SevenNet-l3i5+D3(BJ) (machine-learned potential) gives CdZn4S5 (P3m1) (+2% biaxial strain in the (0001) plane, other dimensions held) a strain energy per atom of 7.838 meV per atom and an average in-plane stress (σxx + σyy)/2 (tensile > 0) of 2.918 GPa.